DFT (r2SCAN) run on In1 N3 Sc2 in I4/mmm, at a pressure of 10 GPa finished: cell volume per atom = 11.4 Å³/atom
PET-OMat-S (machine-learned potential) run on Cd1 In2 Ti2 Zr1 in I4/mmm finished: Voigt–Reuss–Hill shear modulus = 41.01 GPa, modulus of elasticity (Hill average) = 106.7 GPa, single-crystal elastic constant C11 = 125.1 GPa, single-crystal elastic constant C12 = 68.73 GPa, single-crystal elastic constant C13 = 75.20 GPa, single-crystal elastic constant C33 = 115.3 GPa
hybrid DFT (HSE06) run on CdHgSeTe in P-6m2 finished: calculated minimum direct energy gap = 0.769 eV, orientationally averaged effective hole mass (harmonic average) = 0.262 mₑ
DFT (r2SCAN) run on Cr1 V1 in Pm-3m finished: enthalpy of formation = 0.05 eV per atom
MVS run on LuScS2F2 in Imma (remark: doubtful) finished: orientationally averaged effective hole mass (harmonic average) = 0.522 mₑ
DFT (LDA) run on Al3 In1 P3 Sb1 in P3m1 (remark: doubtful) finished: CBM effective mass = 0.34 mₑ
DFT (PBEsol) run on ordered TaAs0.5P0.5 in R3m finished: single-crystal elastic constant C13 = 182.8 GPa, single-crystal elastic constant C33 = 265.7 GPa, single-crystal elastic constant C44 = 135.7 GPa, unscreened plasma energy averaged over polarisation directions = 4.564 eV, intraband plasma frequency ωp (E ∥ ab) = 4.737 eV, ρ × λ (directional average) = 12.54 10⁻¹⁶ Ω m²
DFT (r2SCAN) run on In3 Rh2 Zr3 in P-62m finished: enthalpy of formation = -0.70 eV per atom
DFT (PBEsol) run on B1 Ca2 Co2 Si1 in Immm (remark: without LO-TO splitting) finished: highest optical phonon frequency at Γ = 821 cm⁻¹
DFT (PBEsol) run on In1 O1 Sc1 Y2 in P4/mmm finished: K0 = 94 GPa
MS-B86bl run on C1 Mn3 Pt1 in P-4m2 finished: net magnetic moment μ = 0.00 Bohr magnetons per atom
SevenNet-l3i5 (machine-learned potential) run on C4 Hf2 Si1 Ti1 in P3m1, at a pressure of 4 GPa (remark: doubtful: it relaxed to a cell whose proportions differ from the given one's by over 8%) finished: cell volume per atom = 13.3 Å³/atom
DFT (PBEsol) run on C2 Fe2 La1 in Fmmm finished: cell volume per atom = 12.0 Å³/atom
DFT (r2SCAN) run on SrZn2Cl2F4 in Cm finished: avg. NN distance (F) = 1.999 angstrom, avg. NN distance (Cl) = 2.306 angstrom
HSEsol run on S1 Se1 Te2 Zn4 in Cm finished: calculated bandgap = 1.33 eV
DFT (r2SCAN) run on AuGaTeSe in I212121 finished: cell volume per atom = 27.3 Å³/atom